DFT results

formula	symmetry	system	functional	remark	result
anatase (titanium dioxide)	-	N dopant on an O site, charge -1, C2v symmetry, local vibrational mode: the only one	HSE06 at r2SCAN's lattice	its lab check passed, but had no case like this; may lie within the host's longitudinal optical band	mode frequency (harmonic) 916 1/cm
AuCu3-type Sn3Y	Pm-3m, no. 221	-	r2SCAN meta-GGA	not checked against measurements; the phonons aren't converged	e-ph coupling constant 1.33; transport lambda from the Eliashberg transport spectral function, 2∫α²_trF(ω)/ω dω 1.45; ω_log 6.94 meV
β-silicon nitride	-	C dopant on a Si site adjacent to a P dopant on a Si site, charge 0, C1 symmetry, atom: the defect's P, with 4 N as neighbours	r2SCAN meta-GGA	-	highest local vibrational mode (LVM) frequency with only this atom allowed to move 769 1/cm; ν̃_E (intermediate-stiffness axis, all other atoms fixed) 584 1/cm; Einstein wavenumber along the softest principal axis (all other atoms fixed) 565 1/cm
the gas-phase dissociative ionization e⁻ + La(OH)2 → La(OH)⁺ + OH + 2 e⁻	-	-	r2SCAN-D4//ωB97X-D3(BJ)	not checked against measurements	thermodynamic energy threshold E_thr at 0 K 10.45 eV
CH3(ads) → CH2(ads) + H(ads) on Ir(111) (CH3 precoverage 7.8 nm⁻²)	-	1.03 nm² of surface per periodic cell	RPBE//rev-vdW-DF2	not checked against measurements; the layer rearranges into a higher form than its reference, and a lower one may exist; an adsorbed state may be short-lived	energy of reaction with all species adsorbed separately 0.15 eV
gas-phase reaction Al(NMe2)2(OH) → Al(NMe2)2 + OH	-	-	a collision-limit estimate on PBE0-D3(BJ)	not checked against measurements	log₁₀ of the upper-bound high-pressure-limit rate coefficient in s⁻¹ at 200 °C -39.0; log₁₀ of the upper-bound high-pressure-limit rate coefficient in s⁻¹ at 300 °C -29.1; log₁₀ of the upper-bound high-pressure-limit rate coefficient in s⁻¹ at 400 °C -22.2
amorphous phase of In-Ga-Zn-O with 5:1:3 cation stoichiometry	-	In atom (bonded to 6 O; to 5 O without the defect; 3.57 Å from the defect) at interstitial H (charge -1; as H on metal; nearest metals Zn at 1.7 Å, In at 1.7 Å, Zn at 2.5 Å, In at 3.1 Å and In at 3.3 Å)	r2SCAN meta-GGA	not checked against measurements; a learned potential made the glass; usually not the lowest form at this charge; without the cell's charged background, about 0.2 eV higher per unit of positive charge; with the core hole its sign may differ	initial-state ΔBE(In 1s) vs. the In mean in the defect-free film -0.12 eV; initial-state In 1s core-level shift (CLS) from the same atom's binding energy in the pristine structure -0.44 eV
magnesium at the coincidence interface joining Ru(0001) to β-Si3N4(0001)	-	one solute per 1.58 nm² of interface, lattice-matched at 25:3 surface cells with a 30° twist, mismatch strain of 2.6% and 2.6% taken up by Si3N4	r2SCAN meta-GGA	this method missed its lab check; an idealized interface, with no sites tried inside the Si3N4; includes a transfer of charge that parted faces wouldn't have	Rice-Wang ΔW_sep per solute, solute retained on the cleaved Si3N4 surface (< 0 embrittling) 0.10 eV; solute-induced change in the work of separation per unit area, with the solute left on the Si3N4 fracture surface 0.01 J/m^2
subsurface O interstitial at the Al-terminated Al3Ti(110) surface	-	O coverage 10.0 atoms/nm² (7 per cell), most weakly bound atom at its most stable subsurface site within 2.15 Å of the surface, the rest staying adsorbed	r2SCAN+rVV10 on rescaled rev-vdW-DF2 geometries	the same calculation in rev-vdW-DF2 missed its lab check on pure metals; the layer reconstructs the surface, and other reconstructions may be lower; metastable, as a structure with another adatom moved lies lower; reference state: metastable, as a structure with one of the layer's atoms under the surface lies lower	energy relative to adsorbed O 0.08 eV
amorphous SiO2 with 4.1 OH per nm²	-	reaction OH* + MeSH → SMe* + H2O (MeSH = methanethiol), 1.45 nm² cell, gas at 10 Pa	transition-state theory on HSE06-D3(BJ)//r2SCAN+rVV10	r2SCAN+rVV10 missed its lab check on sticking probabilities; one patch of a glass that a learned potential made; the reference surface relaxed to a lower form; the slab has a lower form	common logarithm of the rate coefficient for the reverse process (per second) at 250 °C 4.1; decadic logarithm of the reaction probability per incident molecule at 250 °C -15.6
SiGe (F-43m) with Sb on 6.25% of the Ge sites (1.5×10²¹ cm⁻³)	-	ordered alloy, periodic array of neutral dopants, at the undoped r2SCAN lattice, site symmetry -43m	r2SCAN meta-GGA	not checked against measurements	interatomic distance from Sb averaged over its first nearest neighbors (1NN) 2.568 Å; magnitude of the Sb off-centring from the lattice site 0.00 Å; average nearest-neighbor distance of the replaced atom in the undoped crystal 2.402 Å
w-aluminum nitride	-	Sn dopant on an Al site adjacent to an Al vacancy defect, at the global minimum of its migration energy profile	r2SCAN meta-GGA	a rival form or path lies close; not checked against measurements	relaxation volume in charge state -2 with the Fermi level at the valence band maximum 12.1 Å³; relaxation volume at charge -2, Fermi level at the bottom of the conduction band -1.4 Å³